Simulation summary

the Sn dopant occupying Si site 4 in plane 2 of an amorphous Ti₀.₅₀Si₀.₅₀ contact to Si (2 Ti and 4 Si nearest neighbors, sample 9) was studied in a tunnelling model on r²SCAN (VASP, relaxed, force limit: 0.01, spin orbit: False), where its log10 of the specific contact resistivity in Ω·cm² equals -9.26.
the Σ17(410) GB of Cu containing a monovacancy at the spacious Cu site was studied in PET-MAD (a learned potential), where its GB segregation energy E_seg per defect equals 0.0959 eV, its interfacial energy of the grain boundary equals 1.74 J/m2 and its excess volume ΔV/A equals 0.757 Å.
a Σ13(510) Mo grain boundary with S and O at interstitial sites 1 and 2, respectively was studied in PET-MAD (a learned potential, grain ang: 20, relaxed ang: 14), where its GB segregation energy E_seg per defect equals -2.60 eV, its interfacial energy of the grain boundary equals -1.62 J/m2 and its excess volume ΔV/A equals 0.688 Å.
an O adlayer on a monolayer Al film on Ti(0001) under an imposed strain of -2.5% was studied in PET-MAD (a learned potential), where its energy of adsorption of oxygen at 1/4 ML surface coverage equals -5.36 eV, its ΔE_ads(O, 1/4 → 1/2 ML) equals -5.54 eV, its incremental adsorption energy of O from 1/2 to 1 ML coverage equals -6.24 eV and its surface-normal vibrational wavenumber of O at 1/4 ML equals 358 1/cm.
Within r²SCAN (CP2K, on a learned potential's structure), a single phosphorus atom migrating along the O–Si⁴⁺–O linkage around site 20 (Si–O–Si angles 140° and 120°) at the model A Si(111)–SiO₂ interface subjected to -3.1% strain is found to have a net energy change on hopping of -0.095 eV and an Em of 2.07 eV.
the σ-bond insertion of SiH(NH₂) into H₃Si–Cl was studied in MP2 (Psi4), where its entrance-channel well depth equals 7.40 kJ/mol, its barrier to insertion equals 29.57 kJ/mol and its reaction energy ΔE equals -170.51 kJ/mol.
Within r²SCAN (VASP, four layers), O* on strained Ru(0001) (ε = +9%) is found to have an energy of adsorption of oxygen at 1/4 ML surface coverage of -3.37 eV, a ΔE_ads(O, 1/4 → 1/2 ML) of -2.64 eV, an incremental adsorption energy of O from 1/2 to 1 ML coverage of -2.24 eV and a surface-normal vibrational wavenumber of O at 1/4 ML of 398 1/cm.
O₂ with 1/2 ML coadsorbed oxygen on an Ir(111)-supported Re monolayer at -3.5% strain was studied in the mean of r²SCAN and BEEF-vdW, where its ΔE‡(O₂ dissociation) equals 0.20 eV, its dissociative chemisorption energy ΔE_diss of O₂ equals -5.55 eV and its work function prior to adsorption of O₂ equals 6.00 eV.
the Ru(112̄1) GB with one O_Ru at the expanded site and another at the compressed site was studied in PET-MAD (a learned potential), where its GB segregation energy E_seg per defect equals -0.88 eV, its interfacial energy of the grain boundary equals -0.662 J/m2 and its excess volume ΔV/A equals 1.01 Å.
Within HSE06 (VASP, unrelaxed), P for Si in plane 1 (site 3, with 3 Ni, 2 Ge and 1 Si as neighbours) at a contact of amorphous Ni0.50(Si,Ge)0.50 on Si0.5Ge0.5, sample 3 is found to have a segregation energy relative to the bulk of -0.982 eV and a ΔSBH for electrons of -0.130 eV.
Within PET-MAD (a learned potential), lithium diffusing through the Si⁰-Si³⁺-O linkage in model H of the SiO₂/Si(110) interface (entry 52, with Si-Si distance 2.31 Å and Si-O-Si bond angle 146°) is found to have a net energy change on hopping of -0.455 eV and an Em of 0.0728 eV.
the Ge hop at a rough Si(001)–SiO₂ boundary (path Si²⁺-O-Si⁴⁺, across 15, θ(Si-O-Si) = 142°, strain ε = -6.0%) was studied in PET-MAD (a learned potential), where its net energy change on hopping equals 0.537 eV and its Em equals 1.07 eV.
Within HSE06, silicon diffusion via Si¹⁺-Ge-O (Ge on an interface Si¹⁺ site) at the SiO₂/Si(111) interface (model A, entry 16, Si-Si bond length 2.30 Å, Si-O-Si bond angle 135°) is found to have a form. energy w.r.t. the atom in c-Si of 0.787 eV, a net energy change on hopping of 0.399 eV and an Em of 2.41 eV.
Within HSE06 (our DFT code), O* on strained Al(111) (ε = +7.5%) is found to have an energy of adsorption of oxygen at 1/4 ML surface coverage of -4.22 eV, a ΔE_ads(O, 1/4 → 1/2 ML) of -4.76 eV, an incremental adsorption energy of O from 1/2 to 1 ML coverage of -5.35 eV and a Φ(1/4 ML) − Φ(clean) of -0.06 eV.
N(NH₂) insertion into ClH₂Si-AsH₂ was studied in CCSD(T) at the basis limit, where its entrance-channel well depth equals 25.67 kJ/mol, its barrier to insertion equals -24.55 kJ/mol and its reaction energy ΔE equals -210.70 kJ/mol.
Within the mean of r²SCAN and BEEF-vdW, O* on strained Zr(0001) (ε = +2%) is found to have an energy of adsorption of oxygen at 1/4 ML surface coverage of -6.12 eV, a ΔE_ads(O, 1/4 → 1/2 ML) of -5.93 eV, an incremental adsorption energy of O from 1/2 to 1 ML coverage of -5.30 eV, a surface-normal vibrational wavenumber of O at 1/4 ML of 413 1/cm and an energy change ΔE for reversing the order of the top two layers beneath an oxygen adlayer of 0.00 eV atom⁻¹.
Within PET-MAD (a learned potential), oxygen on Nb(110) at +4% strain is found to have an energy of adsorption of oxygen at 1/4 ML surface coverage of -6.00 eV, a ΔE_ads(O, 1/4 → 1/2 ML) of -5.84 eV, an incremental adsorption energy of O from 1/2 to 1 ML coverage of -5.29 eV and a surface-normal vibrational wavenumber of O at 1/4 ML of 466 1/cm.
the Al dopant occupying Si site 3 in plane 2 of an amorphous Ti₀.₆₂Si₀.₃₈ contact to Si (1 Ti and 4 Si nearest neighbors, sample 1) was studied in HSE06 + SOC, where its segregation energy relative to the bulk equals -1.28 eV and its ΔSBH for electrons equals 0.334 eV.
Within r2SCAN, the Σ7(123) tungsten bicrystal interface with nitrogen incorporated interstitially at site 1 is found to have a GB segregation energy E_seg per defect of -2.52 eV, an interfacial energy of the grain boundary of 0.383 J/m2, an excess volume ΔV/A of 0.412 Å and a specific grain boundary resistance of 1.699 fΩ m².
a-Ti₀.₅₀Si₀.₅₀/Si (contact sample 1, dopant: B_Si, plane 5, site 1, NN: 4 Si) was studied in HSE06 + SOC, where its segregation energy relative to the bulk equals -0.815 eV and its ΔSBH for electrons equals 0.914 eV.
Within OrbMol (a learned potential, on PBE0 structures), H₂(H₃SiO)Si-OCF₃ splitting off COF₂ is found to have an activation barrier of 1.402 eV and an energy change of the reaction of -0.031 eV.
O₂ on -2%-strained Os(0001) at an oxygen coverage of 3/4 ML was studied in the mean of r²SCAN and BEEF-vdW, where its ΔE‡(O₂ dissociation) equals 0.88 eV, its dissociative chemisorption energy ΔE_diss of O₂ equals -1.93 eV and its work function prior to adsorption of O₂ equals 6.22 eV.
Within r²SCAN (VASP), O₂ on -4.8%-strained Tc(0001) at an oxygen coverage of 3/4 ML is found to have a ΔE‡(O₂ dissociation) of 0.26 eV, a dissociative chemisorption energy ΔE_diss of O₂ of -6.07 eV and a work function prior to adsorption of O₂ of 6.56 eV.
Within PET-MAD (a learned potential), a Σ17(530) grain boundary in Mo with B at interstitial sites 1 and 3 is found to have a GB segregation energy E_seg per defect of -2.48 eV, an interfacial energy of the grain boundary of -0.958 J/m2 and an excess volume ΔV/A of 0.425 Å.